HSE06 gives anti-NiAs-type niobium nitride (uniaxial strain ∥ [1-100]: +1.5%) a minimum optical phonon frequency ω_min at the Γ point (imaginary modes negative) of 170.4 cm-1. HSE06 gives MnCuGdGe2 (I-4m2) ((100) in-plane biaxial strain of -3.6%) a minimum optical phonon frequency ω_min at the Γ point (imaginary modes negative) of 87.26 cm-1. PBEsol predicts that AlInPSb (R3m) has a minimum optical phonon frequency ω_min at the Γ point (imaginary modes negative) of 30.29 cm-1. GFN1-xTB (tight binding) predicts that CdPb5Se3Te3 (P3m1) has a minimum optical phonon frequency ω_min at the Γ point (imaginary modes negative) of 34.20 cm-1. r²SCAN predicts that InGaS2Se (Cm) (+2.25% biaxial strain in the (001) plane, other dimensions held) has a minimum optical phonon frequency ω_min at the Γ point (imaginary modes negative) of 39.15 cm-1. PBEsol gives MgCa2AsSb (Cmc21) (at 6 GPa) a minimum optical phonon frequency ω_min at the Γ point (imaginary modes negative) of 61.23 cm-1. HSE06 predicts that Sn4NiCo2 (R-3m) has a minimum optical phonon frequency ω_min at the Γ point (imaginary modes negative) of 94.91 cm-1. PBEsol gives HfTiSi (P4/nmm) (+1.6% uniaxial strain along [110]) a minimum optical phonon frequency ω_min at the Γ point (imaginary modes negative) of 103.8 cm-1. PBEsol gives La2W4SiGe3C2 (I4mm) a minimum optical phonon frequency ω_min at the Γ point (imaginary modes negative) of 88.54 cm-1. MACE-MPA-0 (machine-learned potential) gives PbB2SnO6 (R-3) a minimum optical phonon frequency ω_min at the Γ point (imaginary modes negative) of 78.50 cm-1. r²SCAN gives AgBaI5Br (P1) a minimum optical phonon frequency ω_min at the Γ point (imaginary modes negative) of 26.86 cm-1. rVV10 predicts that Ti2SSeTe2 (Pm) (in the unit cell of Hf2SSeTe2) has a minimum optical phonon frequency ω_min at the Γ point (imaginary modes negative) of 79.99 cm-1. PBEsol gives Cu2Ti (P6/mmm) (in the unit cell of TiAg2) a minimum optical phonon frequency ω_min at the Γ point (imaginary modes negative) of 79.02 cm-1. r²SCAN predicts that Fr4ZnAs2 (R-3m) (on the lattice of Fr4ZnP2) has a minimum optical phonon frequency ω_min at the Γ point (imaginary modes negative) of 22.84 cm-1. PET-OMat-S (machine-learned potential) predicts that IrV2C (R3m) (uniaxial strain ∥ [11-20]: +0.5%) has a minimum optical phonon frequency ω_min at the Γ point (imaginary modes negative) of 120.5 cm-1. PBEsol predicts that ZnTe (P63mc) (at 1 GPa) has a minimum optical phonon frequency ω_min at the Γ point (imaginary modes negative) of 25.67 cm-1. r²SCAN predicts that Au2CaBaSb2 (P-3m1) has a minimum optical phonon frequency ω_min at the Γ point (imaginary modes negative) of 37.27 cm-1. r²SCAN gives V2SiO5 (I41/amd) (uniaxial [001] strain of -4.5%, laterally clamped) a minimum optical phonon frequency ω_min at the Γ point (imaginary modes negative) of -71.22 cm-1. r²SCAN predicts that Pt4RuTa (F-43m) has a minimum optical phonon frequency ω_min at the Γ point (imaginary modes negative) of -64.53 cm-1. rVV10 predicts that Sn3Ge3Se2Te4 (Cm) (at 3 GPa) has a minimum optical phonon frequency ω_min at the Γ point (imaginary modes negative) of 43.51 cm-1. PET-OMat-S (machine-learned potential) gives AgAu3Zr2 (P4mm) a minimum optical phonon frequency ω_min at the Γ point (imaginary modes negative) of 60.30 cm-1. PET-OMAD-S (machine-learned potential) gives KSbO2 (C2/c) a minimum optical phonon frequency ω_min at the Γ point (imaginary modes negative) of 26.88 cm-1. r²SCAN predicts that VAlGaInAs4 (Pm) (uniaxial strain ∥ [100]: +2.4%) has a minimum optical phonon frequency ω_min at the Γ point (imaginary modes negative) of 46.00 cm-1. PBEsol predicts that ordered TiSi0.5Ge1.5 (P3m1) (in the unit cell of Sn2SiGe3) has a minimum optical phonon frequency ω_min at the Γ point (imaginary modes negative) of 14.05 cm-1. PBEsol predicts that barium metavanadate (BaV2O6) (Pbam) (in the unit cell of BaNb2O6) has a minimum optical phonon frequency ω_min at the Γ point (imaginary modes negative) of -481.4 cm-1. r²SCAN predicts that TlLaS2 (R-3m) has a minimum optical phonon frequency ω_min at the Γ point (imaginary modes negative) of 41.80 cm-1, an orientation-averaged phonon thermal conductivity at room temperature of 1.496 W/m·K, a κ_L perpendicular to c at room temperature of 1.794 W/m·K, a c-axis lattice thermal conductivity at room temperature of 0.900 W/m·K and a mean κ_lat of the monoisotopic crystal at room temperature of 1.500 W/m·K. r²SCAN gives Ga3PAs2 (I-4m2) ((001) in-plane biaxial strain of -1.2%) a minimum optical phonon frequency ω_min at the Γ point (imaginary modes negative) of 69.10 cm-1, an orientation-averaged phonon thermal conductivity at room temperature of 37.75 W/m·K, a κ_L perpendicular to c at room temperature of 40.73 W/m·K and a mean κ_lat of the monoisotopic crystal at room temperature of 38.63 W/m·K. r²SCAN gives YbPdAu4 (F-43m) a minimum optical phonon frequency ω_min at the Γ point (imaginary modes negative) of 29.00 cm-1. PBEsol predicts that Pd3Se2 (R32) (at 7.5 GPa) has a minimum optical phonon frequency ω_min at the Γ point (imaginary modes negative) of 131.0 cm-1. PET-MAD-S 1.6 (machine-learned potential) predicts that Ag2Au4Y (I4/mmm) has a minimum optical phonon frequency ω_min at the Γ point (imaginary modes negative) of 46.02 cm-1. LDA predicts that In2Al3P5 (I-4m2) has a minimum optical phonon frequency ω_min at the Γ point (imaginary modes negative) of 58.38 cm-1. PBEsol gives KRbAl2Te4 (P2/m) a minimum optical phonon frequency ω_min at the Γ point (imaginary modes negative) of 38.99 cm-1, an ε_∞ (isotropic average) of 5.467 and a n_∞ (orientational average) of 2.338.